Computed values

Task: estimate the DFT (r2SCAN) result for anatase TiO2 (I41/amd) with a 3.12% H fraction on the O sublattice (1.8×10²¹ cm⁻³) (periodic dopants in charge state q = 0, undoped lattice parameters from r2SCAN, w/o SOC) (remark: not checked against measurements; the Fermi level is uncertain).
Answer: Fermi energy measured from the bottom of the conduction band 0.419 eV

Task: estimate the hybrid DFT (HSE06) result for Zn on Mo's site in 2H-MoTe2 (space group P63/mmc) (remark: this charge state isn't settled).
Answer: d_min(Zn–Te), q = -2 2.65 Å, Zn off-site displacement, q = -2 0.97 Å, d_min(Zn–Te), q = -3 2.74 Å and Zn off-site displacement, q = -3 0.12 Å

Task: estimate the r2SCAN on r2SCAN+rVV10 geometries result for an N atom (bonded to C and W, and to 2 Ru of the surface) of intact adsorbed W(NtBu)2(NMe2)2 on pristine Ru(0001) (surface concentration Γ = 0.63 nm⁻²) (remark: partly dissociated, with a bond stretched by over 18%; at best metastable, as a reacted form is lower).
Answer: Bader charge on N in the ground state -1.15 e, Bader atomic charge q(N) in the core-hole final state, hole charge counted -1.14 e and adsorbate Bader electron gain in the core-hole state (overstates charge transfer) 0.85

Task: estimate the DFT (r2SCAN) result for an O atom (bonded to 1 In and 3 Zn; 3.21 Å from the defect) at an O vacancy (charge +2; the missing O was bonded to 2 In and 2 Zn; nearest metals Zn at 2.0 Å, In at 2.4 Å, Zn at 2.6 Å, In at 2.9 Å and Zn at 3.3 Å) in a-In-Zn-O (cation ratio In:Zn = 1:5) (remark: not checked against measurements; a learned potential made the glass; without the cell's charged background, about 0.2 eV higher per unit of positive charge; with the core hole its sign may differ).
Answer: ΔEB(O 1s, initial state) with respect to the pristine-film O average -0.03 eV and O 1s binding energy shift in the initial-state approximation, relative to the same atom without the defect -0.05 eV

Q: What does LAK ΔSCF on r2SCAN geometries give for an In atom (with a share of the trapped electrons; neighbours O at 2.10, 2.18 and 2.26 Å; nearest metal In at 2.85 Å; 2.63 Å from the defect) at interstitial H (charge -1; as a hydroxyl; nearest metals In at 2.6 Å, In at 2.7 Å, In at 2.8 Å, In at 3.5 Å and In at 3.6 Å) in amorphous In2O3 (remark: not checked against measurements; a learned potential made the glass; the structure isn't a minimum in HSE06; it may ionize in a larger cell; metals trap two of the electrons, and in HSE06 such forms are almost never as stable as charge +1; includes a lasting rearrangement of the glass; without the cell's charged background, about 0.2 eV higher per unit of positive charge)?
A: The In 3d binding energy relative to the average for indium in the defect-free film is -0.18 eV.

Q: What does LAK on r2SCAN geometries give for a Ga atom (bonded to 5 O; to 4 O without the defect; 2.64 Å from the defect) at interstitial H (charge -1; as a hydroxyl; nearest metals Zn at 2.5 Å, Ga at 2.5 Å, Ga at 2.6 Å, Zn at 2.9 Å and Ga at 3.1 Å) in amorphous indium gallium zinc oxide with an atomic ratio of In:Ga:Zn = 1:2:1 (remark: such values missed their lab check; a learned potential made the glass; it may ionize in a larger cell; metals trap two of the electrons, and in HSE06 such forms are almost never as stable as charge +1; includes a lasting rearrangement of the glass)?
A: The ⁷¹Ga quadrupolar coupling constant C_Q is 8.0 MHz.

Q: What does r2SCAN+rVV10 give for Si on Se's site in Ge4SeS3 (space group P-1) (an ordered alloy)?
A: The number of unpaired electrons in the +4 charge state is 0.0, the number of unpaired electrons in the +2 charge state is 0.0, the number of unpaired electrons in the +1 charge state is 1, the number of unpaired electrons in the 0 charge state is 0.0, the number of unpaired electrons in the -2 charge state is 0.0 and the μ_Si in the PAW sphere at defect charge state q = +1 is 0.05 Bohr magnetons.

Task: estimate the DFT (r2SCAN) result for a nitrogen interstitial (N_i) in NbC (space group Fm-3m) (N2 partial pressure of 1 bar, provided no compound precipitates) (remark: not checked against measurements; the defect's cell may have distorted, which slightly raises its energy).
Answer: log10 of the equilibrium concentration of dissolved N in atoms per host atom at 100 °C -53.1, log10 of the equilibrium concentration of dissolved N in atoms per host atom at 400 °C -30.8 and log10 of the equilibrium concentration of dissolved N in atoms per host atom at 800 °C -20.4

Q: What does DD-RSH-CAM give for a boron interstitial (B_i) in Zn4SeS3 (space group P-43m) (alloy with ordered site occupancies) (remark: a lower state may be missing; this method missed its lab check)?
A: The ε(+3/+1) − Ev is 1.61 eV, the Ec − ε(+3/+1) is 2.10 eV, the ε(+1/0) − Ev is 2.37 eV, the Ec − ε(+1/0) is 1.34 eV, the ε(0/-1) − Ev is 3.12 eV and the Ec − ε(0/-1) is 0.59 eV.

Q: What does r2SCAN+rVV10 give for a free-standing (110) film of 2 cation layers cut from α-PbO2-type (Pbcn) GeO2 (indexed on a 4.3 × 5.3 × 4.8 Å cell, bare) (remark: not checked against measurements; the k-mesh can miss a band edge)?
A: The energy from the valence band maximum to the vacuum level (average of both surfaces) is 8.07 eV, the electron affinity averaged over both surfaces is 5.38 eV and the calculated band gap (counting any surface states) is 2.69 eV.

Q: What does r2SCAN+rVV10 give for cadmium-doped zinc blende ZnS, 25 at.% on the cation sublattice (zero external stress, random alloy modelled by one Zn36Cd12S48 SQS)?
A: The mean Bader net atomic charge on zinc is 0.97 e, the mean Bader net atomic charge on cadmium is 0.92 e and the mean Bader net atomic charge on sulfur is -0.96 e.

Task: estimate the transition-state theory on r2SCAN+rVV10 result for the reaction O-H* + InMe3 → O-InMe2* + CH4 (first ligand exchange) on AlN(10-10) fully covered by OH on the top Al sites and H on the top N sites, one per site (slab model with a 0.93 nm² lateral cell) (remark: this method missed its lab check on barriers).
Answer: log10(k/s⁻¹) from the adsorbed state at 400 °C 9.3